| formula | space group | system | functional | remark | result |
|---|---|---|---|---|---|
| pair of neutral Cr and Ge atoms in vacuum | - | lowest electronic state found, head-on collision, vs. center-of-mass energy | scalar-relativistic ωB97M-V | not checked against measurements | distance of closest approach (at 1 eV) 1.850 Å; distance of closest approach (at 3 eV) 1.713 Å; distance of closest approach (at 10 eV) 1.497 Å; distance of closest approach (at 30 eV) 1.265 Å; distance of closest approach (at 100 eV) 1.002 Å; distance of closest approach (at 300 eV) 0.763 Å |
| diamond-cubic Ge | Fd-3m | Mg on Ge's site, in its lowest form at each charge | DD-r²SCAN | - | relaxation volume (charge -1, Fermi level at the valence band top) 11.0 Å³; relaxation volume (charge -1, Fermi level at the conduction band bottom) 3.3 Å³; slope of the formation energy with tensile biaxial strain in the (001) plane (charge -1, Fermi level at the valence band top) -66 meV/%; slope of the formation energy with tensile strain under uniaxial stress along [110] (charge -1, Fermi level at the valence band top, minimum over orientations) -56 meV/%; slope of the formation energy with tensile strain under uniaxial stress along [110] (charge -1, Fermi level at the valence band top, maximum over orientations) -9 meV/% |
| gas-phase reaction HfF3 → HfF2 + F | - | - | rev-vdW-DF2//PBE0-D3(BJ) | not checked against measurements | reaction enthalpy at 298 K 669.5 kJ/mol |
| nitrogen-on-oxygen substitutional defect in amorphous indium-gallium-zinc oxide (In:Ga:Zn molar ratio of 3:1:2) | - | E<sub>F</sub> − E<sub>CBM</sub> = 0, vs. ½N<sub>2</sub> and ½O<sub>2</sub> | HSE06 (relaxed in HSE06) | a learned potential made the glass; not checked against measurements, and a related check on crystals missed | standard deviation over sites of the formation energy (charge +1) 0.47 eV; standard deviation over sites of the formation energy (charge 0) 0.12 eV; standard deviation over sites of the formation energy (charge -1) 0.47 eV |
| amorphous InGaZnO4 (cooled at 270 K/ps) | - | O atom (bonded to 1 Ga and 2 Zn at 1.79 to 1.96 Å), defect-free, quenched sample 7 | r²SCAN with semicore states | such values missed their lab check; a learned potential made the glass | quadrupole coupling C_Q of ¹⁷O 5.54 MHz |
| InGaZnO4 (R3m) with Sn on 11.1% of the In sites (1.4×10²¹ cm⁻³) | - | crystal with Ga and Zn in separate layers, periodic array of neutral dopants, at the undoped r2SCAN lattice, no spin-orbit coupling | LAK on r²SCAN geometries | the same calculation in HSE06 missed its lab check | theoretical change in the band gap on doping (between the host-like band edges) -0.130 eV |
| gas-phase dissociation SiH(NsBu2) → SiH + NsBu2 | - | - | ωB97M-V//ωB97X-D3(BJ) | not checked against measurements | bond dissociation energy at 0 K 4.01 eV |
| the gas-phase dissociative ionization e⁻ + SiCpCl2 → SiCpCl + Cl⁺ + 2 e⁻ | - | - | ωB97M-V//ωB97X-D3(BJ) | not checked against measurements | thermochemical threshold energy at 0 K 15.40 eV |
| ClF3 adsorbed on Si0.5Ge0.5(100), with OH on each dimer's Si and H on its Ge, on alternate sides of the row | - | coverage 0.82 per nm², reacted: split into Cl (on Si) and 3 × F (on Si), 3 Cl-F bonds opened | r²SCAN+rVV10 | not checked against measurements; one random arrangement of the alloy; other products may be lower | reactive adsorption energy from the gas (negative if exothermic) -11.49 eV |
| an isolated pair of neutral Mg and Rb atoms | - | lowest electronic state found, relative to the separate atoms | scalar-relativistic Hartree-Fock | not checked against measurements | interaction energy (0.5 Å apart) 942.8 eV; interaction energy (0.6 Å apart) 546.4 eV; interaction energy (0.7 Å apart) 323.9 eV; interaction energy (0.8 Å apart) 204.5 eV; interaction energy (0.9 Å apart) 137.5 eV; interaction energy (1 Å apart) 96.62 eV |
| an isolated pair of neutral Fe and Ag atoms | - | lowest electronic state found, classical scattering by the repulsive part of the potential, by centre-of-mass energy | scalar-relativistic ωB97M-V | not checked against measurements | momentum-transfer cross section (at 100 eV) 4.11 Å²; momentum-transfer cross section (at 300 eV) 2.53 Å²; momentum-transfer cross section (at 1000 eV) 1.39 Å²; momentum-transfer cross section (at 3000 eV) 0.755 Å² |
| ZnO (P63mc) with Ga on 1.39% of the Zn sites (5.9×10²⁰ cm⁻³) | - | periodic array of neutral dopants, at the undoped r2SCAN lattice, no spin-orbit coupling | LAK on r²SCAN geometries | not checked against measurements | shift of the valence band edge on doping (aligned at the host's cores) -0.023 eV; spectral weight kept by the valence band edge 97 %; share of the valence band edge on Ga 0.0 %; shift of the conduction band edge on doping (aligned at the host's cores) -0.046 eV; spectral weight kept by the conduction band edge 99 %; share of the conduction band edge on Ga 1.3 % |
| pair of neutral Al and K atoms in vacuum | - | ΔE = E<sub>pair</sub> − ΣE_atom, lowest electronic state identified | scalar-relativistic Hartree-Fock | not checked against measurements | interaction energy (0.125 Å apart) 12280.1 eV; interaction energy (0.15 Å apart) 8958.7 eV; interaction energy (0.2 Å apart) 5171.7 eV; interaction energy (0.25 Å apart) 3251.6 eV; interaction energy (0.3 Å apart) 2205.6 eV; interaction energy (0.35 Å apart) 1596.6 eV |
| Al<sub>2</sub>O<sub>3</sub>(0001) (α phase, clean surface) | - | C atom (in C2H6FSi; bonded to 3 H and Si; one of 2 alike) of reacted SiMe3F (split into C2H6FSi (on Al and O) and CH3 (on Al)), adsorption density 0.73 nm⁻² | r²SCAN+rVV10 | other products may be lower | bond length C-H 1.09 Å; bond length C-Si 1.85 Å; height above the adsorbate-free surface's top heavy atom 2.8 Å |
| amorphous indium zinc oxide (In:Zn = 1:1 in atomic ratio) with interstitial hydrogen | - | averaged over sites | r2SCAN | a learned potential made the glass; not checked against measurements | lowest single-hop barrier (charge +1, the proton moves to another O) 0.69 eV |
| α-cristobalite SiO<sub>2</sub>(101) surface with 4.9 single silanol groups per nm² | - | Mo atom (in CH3Cl3Mo; bonded to C and 3 Cl, and to O of the surface) of the adsorbed product of the step O-MoCl4* + AlMe3 → O-MoMeCl3* + AlMe2Cl (earlier: MoCl5 binds at O-H and loses Cl as HCl), adsorption density 0.61 nm⁻² | PBEsol ΔSCF on r²SCAN+rVV10 geometries | its lab check passed, but had no case like this; its calibration, in a metal, may not carry over; the product may have lower forms; about the mean of a spin-split line; functionals disagree widely; less sure for a transition metal in a compound | core-level Mo 3d5/2 binding energy (from the vacuum level of the adsorbate-free surface, calibrated to one measured line) 237.46 eV |